Calculated properties

MnCuSrSe<sub>3</sub> (P2<sub>1</sub>/m) / r²SCAN / cell parameter a 8.113 Å / b lattice parameter 3.977 Å / lattice parameter c 8.787 Å
L12-ordered PtFe<sub>3</sub>, Cr<sub>Fe</sub> defect, 1-in-24 replacement / PBEsol (remark: doubtful) / cell parameter a 3.667 Å / mean distance between the dopant and its 12 nearest neighbours 2.570 Å / relative change in volume per atom -0.487 %
PtRbO<sub>6</sub>I (P312) / HSE06 / cell parameter a 5.165 Å / lattice parameter c 6.445 Å
Mg2GeO4 (Fd-3m), Si substituting for O, 1 in 32 / HSE06 / cell parameter a 8.356 Å / average distance from the impurity site to its closest neighbour 2.163 Å / relative change in volume per atom 3.948 %
iron disilicide (Cmce), Ta<sub>Fe</sub> defect (site 2 of 2), 1-in-16 replacement / r²SCAN / cell parameter a 9.874 Å / b lattice parameter 7.775 Å / lattice parameter c 7.800 Å / mean distance between the dopant and its 8 nearest neighbours 2.545 Å / relative change in volume per atom 2.114 %
plumbous oxide (P2<sub>1</sub>2<sub>1</sub>2<sub>1</sub>) / r²SCAN / cell parameter a 5.276 Å / b lattice parameter 5.540 Å / lattice parameter c 10.84 Å
Au3Ag3Al2 (P-62m) / r²SCAN / cell parameter a 7.325 Å / lattice parameter c 2.906 Å
Sn3Si5 (I-42m) / r²SCAN / cell parameter a 5.866 Å / lattice parameter c 11.72 Å
Mo<sub>4</sub>W<sub>2</sub>NbTa<sub>2</sub> (C2/m) / PBEsol / cell parameter a 13.55 Å / b lattice parameter 3.174 Å / lattice parameter c 7.100 Å / crystallographic density D<sub>x</sub> 13.84 g/cc / mean NN distance 2.718 Å / lattice parameter β (conventional cell) 108.5 deg
Na2ScCrO4 (P2/m) / HSE06 / cell parameter a 5.283 Å / b lattice parameter 3.073 Å / lattice parameter c 5.661 Å
ZrBi<sub>2</sub>Li<sub>2</sub>O<sub>4</sub>Se<sub>2</sub> (I4/mmm) / r²SCAN / cell parameter a 3.806 Å / lattice parameter c 23.63 Å / crystallographic density D<sub>x</sub> 7.228 g/cc / mean NN distance 2.358 Å / average distance from Li to its 8 nearest neighbors 2.592 Å
cadmoselite (cadmium(II) selenide) / r²SCAN / cell parameter a 4.343 Å / lattice parameter c 7.084 Å; vs expt.: a = 6.05 Å
SnRbCl<sub>2</sub>I (P-1) / r²SCAN / cell parameter a 6.339 Å / b lattice parameter 7.160 Å / lattice parameter c 8.366 Å / crystallographic density D<sub>x</sub> 3.609 g/cc / mean NN distance 2.763 Å / minimum distance between any two atoms 2.489 Å
Hf<sub>5</sub>S<sub>7</sub>Se<sub>3</sub>, Br<sub>S</sub> defect (site 6 of 7) in a sheet, 1-in-14 replacement / r²SCAN / cell parameter a 3.685 Å / b lattice parameter 16.04 Å / separation of the outermost nuclei along the surface normal 3.362 Å / mean distance between the dopant and its 3 nearest neighbours 2.826 Å / relative change in area per atom -0.256 %
Al<sub>2</sub>B<sub>4</sub>PAs<sub>5</sub> (Cm) / r²SCAN / cell parameter a 13.06 Å / b lattice parameter 3.532 Å / lattice parameter c 8.730 Å
Al<sub>4</sub>Co<sub>3</sub>Fe (P4/mmm) / PBEsol / cell parameter a 2.825 Å / lattice parameter c 11.32 Å
1T-tantalum disulphide, Zr<sub>Ta</sub> defect, 25% Zr-doped / r2SCAN+D3(BJ) / cell parameter a 3.431 Å / lattice parameter c 5.914 Å / mean distance between the dopant and its 6 nearest neighbours 2.538 Å / relative change in volume per atom 4.042 %
Al<sub>3</sub>PAs<sub>2</sub> (I-4m2), Ge<sub>Al</sub> defect (next to 2 As and 2 P), 1-in-15 replacement / r²SCAN / cell parameter a 3.975 Å / lattice parameter c 16.82 Å / mean distance between the dopant and its 4 nearest neighbours 2.486 Å / relative change in volume per atom 0.476 %
C11b AlCr<sub>2</sub> (I4/mmm), Nb<sub>Al</sub> defect, 1-in-9 replacement / r²SCAN / cell parameter a 2.930 Å / lattice parameter c 8.745 Å / mean distance between the dopant and its 14 nearest neighbours 2.738 Å / relative change in volume per atom 1.341 %
Sc3BiN (R-3m) / r²SCAN (remark: doubtful: the k-mesh, or the interpolation on it, may be too coarse) / cell parameter a 6.344 Å / lattice parameter c 7.778 Å
AgCsF<sub>3</sub> (I4/mcm), O<sub>F</sub> defect (5-fold site), 8.33% O-doped / r²SCAN / cell parameter a 6.216 Å / lattice parameter c 9.068 Å / average distance from the impurity site to its closest neighbour 2.019 Å / relative change in volume per atom 0.006 %
Heusler ZrAu2In (Fm-3m), Cu substituting for Au, 1 in 16 / r²SCAN / cell parameter a 6.751 Å / mean distance between the dopant and its 8 nearest neighbours 2.883 Å / relative change in volume per atom -0.821 %
titanium orthosilicate (F-43m), Al<sub>Si</sub> defect, 1-in-4 replacement / r²SCAN / cell parameter a 7.971 Å / mean distance between the dopant and its 4 nearest neighbours 1.740 Å / relative change in volume per atom 2.845 %
MoVPtSe<sub>6</sub> (Cm) / r2SCAN+rVV10 / cell parameter a 13.06 Å / b lattice parameter 3.436 Å / lattice parameter c 8.476 Å / crystallographic density D<sub>x</sub> 7.386 g/cc / mean NN distance 2.482 Å / lattice parameter β (conventional cell) 105.3 deg
BeLi<sub>2</sub>SiTe<sub>4</sub> (I-4), Co<sub>Li</sub> defect (site 1 of 2), 1-in-8 replacement / r²SCAN / cell parameter a 6.225 Å / lattice parameter c 11.20 Å / mean distance between the dopant and its 4 nearest neighbours 2.605 Å / relative change in volume per atom -1.539 %
Hf<sub>2</sub>MgC (R-3m), Si<sub>C</sub> defect, 1-in-13 replacement / r²SCAN / cell parameter a 3.304 Å / lattice parameter c 23.31 Å / mean distance between the dopant and its 6 nearest neighbours 2.481 Å / relative change in volume per atom 1.850 %
In3Al3P2As4 (P3m1) / r²SCAN / cell parameter a 4.111 Å / lattice parameter c 20.25 Å
Pd<sub>2</sub>PtHf (P4/mmm) / r²SCAN / cell parameter a 3.964 Å / lattice parameter c 4.033 Å / crystallographic density D<sub>x</sub> 15.37 g/cc / mean NN distance 2.803 Å / average distance from Hf to its 12 nearest neighbors 2.819 Å
calcium pyrovanadate (C2/m) / HSE06 / cell parameter a 7.234 Å / b lattice parameter 9.301 Å / lattice parameter c 4.951 Å / crystallographic density D<sub>x</sub> 3.003 g/cc / mean NN distance 1.806 Å / lattice parameter β (conventional cell) 102.5 deg
β′-Mg<sub>9</sub>Si<sub>5</sub>, Mo<sub>Mg</sub> defect (11-fold site), 1-in-18 replacement / r²SCAN / cell parameter a 7.125 Å / lattice parameter c 12.05 Å / mean distance between the dopant and its 11 nearest neighbours 2.943 Å / relative change in volume per atom -2.944 %
GaAg<sub>2</sub>Ca (Pnma) / r²SCAN / cell parameter a 7.804 Å / b lattice parameter 7.385 Å / lattice parameter c 5.763 Å / crystallographic density D<sub>x</sub> 6.511 g/cc / mean NN distance 2.751 Å / minimum distance between any two atoms 2.632 Å
Pt<sub>8</sub>SrBaB<sub>2</sub> (P6/mmm) / r²SCAN / cell parameter a 5.605 Å / lattice parameter c 7.498 Å